Simulation summary

Task: estimate the HSEsol result for a (100)-oriented tetragonal SrMg₂InGe surface (I4mm) (4.5 Å film) (remark: doubtful: it includes the strain energy of another functional's geometry).
Answer: surface energy 0.86 J/m2

Q: What does r2SCAN meta-GGA give for a (112̄0)-oriented trigonal HgAlSCl surface (P3m1) (5.4 Å film)?
A: The surface energy is 0.21 J/m2.

Q: What does HSE06 hybrid DFT give for a (110)-oriented tetragonal Pt₂Au surface (I4/mmm) (9.9 Å film) (remark: doubtful: it includes the strain energy of another functional's geometry)?
A: The surface energy is 1.68 J/m2.

Q: What does r2SCAN meta-GGA give for a (100)-oriented monoclinic Y₂Rh₂Zn surface (C2/c) (14.3 Å film)?
A: The surface energy is 1.39 J/m2.

Task: estimate the GGA-PBEsol result for a (001)-oriented monoclinic ScInZnSe₃ surface (P2₁/m) (9.7 Å film).
Answer: surface energy 0.41 J/m2

Task: estimate the SCAN+rVV10 result for the (001) surface of Hf2VC3 (I4/mmm) (13.3 Å film) (remark: doubtful: it includes the strain energy of another functional's geometry).
Answer: surface energy 1.86 J/m2

Task: estimate the PET-OMat-S (machine-learned potential) result for the (100) surface of ZrIn2Al (I4/mmm) (10.3 Å film).
Answer: surface energy 1.17 J/m2

Task: estimate the HSE12s result for a (001)-oriented monoclinic Ti₂V₂C₃ surface (C2/m) (4.9 Å film) (remark: doubtful: it includes the strain energy of another functional's geometry).
Answer: surface energy 2.72 J/m2

Q: What does GGA-PBEsol give for a (100)-oriented tetragonal AgCu surface (P4/nmm) (4.3 Å film)?
A: The surface energy is 1.46 J/m2.

Task: estimate the mBEEF result for a (112̄0)-oriented trigonal RbHgBiBr₆ surface (P312) (11.0 Å film) (remark: doubtful: it includes the strain energy of another functional's geometry).
Answer: surface energy 0.08 J/m2

Task: estimate the DFT-LDA result for a (010)-oriented orthorhombic Ag₂SnSSe₂ surface (Cmc2₁) (7.2 Å film) (remark: doubtful: it includes the strain energy of another functional's geometry).
Answer: surface energy 0.21 J/m2

Task: estimate the DFT-LDA result for a (100)-oriented tetragonal MnPdNiGa surface (I4̄m2) (9.5 Å film) (remark: doubtful: it includes the strain energy of another functional's geometry).
Answer: surface energy 2.05 J/m2

Q: What does HSE06 hybrid DFT give for a (100)-oriented orthorhombic Ca₂SnS₄ surface (Pbam) (17.6 Å film)?
A: The surface energy is 0.86 J/m2.

Task: estimate the r2SCAN meta-GGA result for a (101̄0)-oriented hexagonal YCoGa surface (P6̄2m) (11.9 Å film).
Answer: surface energy 1.60 J/m2

Q: What does r2SCAN meta-GGA give for a (101̄0)-oriented rhombohedral NaYTl₂Cl₆ surface (R3̄) (8.7 Å film)?
A: The surface energy is 0.31 J/m2.

Q: What does r²SCAN+D3(BJ)-ATM+SOC give for a (001)-oriented tetragonal ScHf₄N₄ surface (I4/m) (6.7 Å film) (remark: doubtful: it includes the strain energy of another functional's geometry)?
A: The surface energy is 1.85 J/m2.

Q: What does HSEsol give for a (110)-oriented orthorhombic Ir₃CoSi₂ surface (Pmc2₁) (6.9 Å film) (remark: doubtful: it includes the strain energy of another functional's geometry)?
A: The surface energy is 2.68 J/m2.

Task: estimate the r²SCAN+SOC result for a (110)-oriented tetragonal YAlSi surface (I4₁md) (5.7 Å film) (remark: doubtful: it includes the strain energy of another functional's geometry).
Answer: surface energy 1.18 J/m2

Task: estimate the HSEsol result for the (001) surface of YAgSe2 (P-421m) (8.6 Å film) (remark: doubtful: it includes the strain energy of another functional's geometry).
Answer: surface energy 0.49 J/m2

Q: What does optB88-vdW give for a (100)-oriented tetragonal LaNiRuGe₂ surface (I4̄m2) (8.1 Å film) (remark: doubtful: it includes the strain energy of another functional's geometry)?
A: The surface energy is 1.51 J/m2.

Task: estimate the r2SCAN meta-GGA result for the (11-20) surface of FrRuF6 (R-3m) (4.1 Å film).
Answer: surface energy 0.10 J/m2

Q: What does PET-OMat-S (machine-learned potential) give for a (001)-oriented orthorhombic Zr₃NbN₃ surface (Cmcm) (6.9 Å film)?
A: The surface energy is 1.43 J/m2.

Q: What does r2SCAN meta-GGA give for a (0001)-oriented trigonal Pt₂NiCu₉ surface (P3̄m1) (18.8 Å film)?
A: The surface energy is 1.52 J/m2.

Task: estimate the PET-MAD-S 1.6 (machine-learned potential) result for a (110)-oriented tetragonal TiV₂ surface (I4/mmm) (10.7 Å film).
Answer: surface energy 2.37 J/m2

Q: What does r2SCAN meta-GGA give for a (010)-oriented monoclinic WTi₂VC₄ surface (C2/m) (4.5 Å film)?
A: The surface energy is 3.51 J/m2.

Task: estimate the PET-OMat-S (machine-learned potential) result for a (101̄0)-oriented rhombohedral TaW₆ surface (R3̄) (10.3 Å film).
Answer: surface energy 3.30 J/m2

Q: What does HSE06 hybrid DFT give for the (11-20) surface of BaZnAl2 (R-3m) (4.3 Å film) (remark: doubtful: it includes the strain energy of another functional's geometry)?
A: The surface energy is 0.66 J/m2.

Q: What does r²SCAN+SOC give for the (110) surface of HfRhPdSn (F-43m) (6.9 Å film) (remark: doubtful: it includes the strain energy of another functional's geometry)?
A: The surface energy is 1.35 J/m2.

Q: What does rev-vdW-DF2 give for a (112̄0)-oriented trigonal GaB₃N₃P surface (P3m1) (5.8 Å film) (remark: doubtful: it includes the strain energy of another functional's geometry)?
A: The surface energy is -0.46 J/m2.

Q: What does SG4 give for a (112̄0)-oriented rhombohedral MgSn₂As₂ surface (R3̄m) (6.1 Å film) (remark: doubtful: it includes the strain energy of another functional's geometry)?
A: The surface energy is 0.64 J/m2.

Q: What does PET-MAD-S 1.6 (machine-learned potential) give for a (311)-oriented cubic tantalum metal surface (Im3̄m) (3.5 Å film)?
A: The surface energy is 2.88 J/m2.
In the lab, Ta (Im-3m) shows a mean surface energy of 2.5 J/m² (at the melting point).

Task: estimate the r2SCAN meta-GGA result for the (100) surface of CaTaNO2 (I4/mcm) (8.1 Å film).
Answer: surface energy 1.36 J/m2